[r2SCAN+rVV10 with HSE06 band edges] SrNb2O6 (010)/BaCl2 (101) interface: valence offset (film less substrate) = 0.300 eV, conduction offset (film less substrate) = -1.44 eV
[r2SCAN+rVV10 with HSE06 band edges] BaWO4 (112)/Bi2Se3 (0001) interface: valence offset (film less substrate) = -2.64 eV, conduction offset (film less substrate) = 3.35 eV
[r2SCAN+rVV10 with HSE06 band edges] P6322 BaAl2O4(0001) on P-3m1 La2O3(0001): valence offset (film less substrate) = -0.989 eV, conduction offset (film less substrate) = -0.629 eV
[r2SCAN+rVV10 with HSE06 band edges] hexagonal Si3N4 (0001)/RbLaO2 (0001) interface: valence offset (film less substrate) = -1.62 eV, conduction offset (film less substrate) = -0.574 eV
[r2SCAN+rVV10] P6/mmm LaZn5(10-10) on P-31m BaSb2O6(10-12) (remark: this method failed a lab check: work of separation): work of separation = 2.49 J/m²
[r2SCAN+rVV10] P-3m1 La2O3(0001) on P21/c La2Si2O7(001): work of separation = 1.38 J/m², shortest distance across = 2.17 Å, interface dipole = -1.12 eV
[r2SCAN+rVV10] single-layer ZrNCl contacted by W (110): unrelaxed work of separation = 0.415 J/m², spacing = 3.04 Å, work function of the contact = 5.01 eV, change of vacuum level on adding the sheet = -0.329 eV
[r2SCAN+rVV10 with HSE06 band edges] CuTe (001)/MoO3 (100) (remark: this method failed a lab check: a barrier's change between two metals on one substrate): electron barrier = 0.317 eV, hole barrier = 2.89 eV
[r2SCAN+rVV10] NbC (100)/Ca3WO6 (10-1) junction (remark: this method failed a lab check: work of separation): work of separation = 1.70 J/m²
[DFT-r2SCAN] CoGaGe2 in Cmcm: bulk modulus = 118 GPa
[HSE06+SOC] Ge0.875Sn0.125/Si0.0625Ge0.84375Sn0.09375 heterojunction on Ge0.875Sn0.125(001): electron barrier from the first layer into the second = 0.110 eV, hole barrier from the first layer into the second = 0.0344 eV, theoretical first layer's gap = 0.268 eV, theoretical second layer's gap = 0.413 eV
[r2SCAN+rVV10] Pt (111)/Ca3PN (100) junction, lattice match 3: shortest distance across = 2.26 Å, interface dipole = 2.32 eV
[r2SCAN+rVV10] BaO2H2 (001)/ZnO (10-10) junction: work of separation = 1.28 J/m², shortest distance across = 1.84 Å, interface dipole = -2.47 eV
[DFT-r2SCAN] Ca3AsCl3 in Pm-3m: shear modulus = 28 GPa, Young's modulus = 69 GPa
[r2SCAN+rVV10] Sn (100)/Cs (110) junction, lattice match 2: work of separation = 0.740 J/m², shortest distance across = 3.54 Å, contact potential = 1.81 eV
[r2SCAN+rVV10] CaO2 (001)/tetragonal GeO2 (100) junction: work of separation = 0.270 J/m², shortest distance across = 2.65 Å, interface dipole = -0.126 eV
[DFT-r2SCAN] Si (001) covered by GdSi, with Al segregated at the interface: interface energy = 0.755 J/m²
[r2SCAN+rVV10] Mo0.25W0.75Se2/WTeSe van der Waals heterostructure: binding energy = 17.5 meV/Å², spacing = 3.53 Å, interface dipole = -0.0131 eV
[r2SCAN with HSE06 band edges] LaV/a-ZrO2 interface (remark: a learned potential made the glass; doubtful): hole barrier = 4.35 eV
[r2SCAN+rVV10] Ba3In2O6 (001)/Ba2In2O5 (100) junction: shortest distance across = 2.06 Å
[r2SCAN+rVV10 with HSE06 band edges] Ti2AlC (0001)/tetragonal HfO2 (001) (remark: this method failed a lab check: a barrier's change between two metals on one substrate): electron barrier = 1.20 eV, hole barrier = 5.10 eV
[r2SCAN with HSE06 band edges] Ru3Os/a-Al2O3 interface (remark: a learned potential made the glass; doubtful): hole barrier = 3.83 eV
[HSE06+SOC] ZnSe0.625Te0.375/InP heterojunction on InP(110): hole barrier from the first layer into the second = 0.0434 eV, theoretical first layer's gap = 1.74 eV, theoretical second layer's gap = 1.38 eV
[r2SCAN+rVV10] Ag (111)/RbNdSe2 (0001) junction (remark: this method failed a lab check: work of separation): work of separation = 0.286 J/m²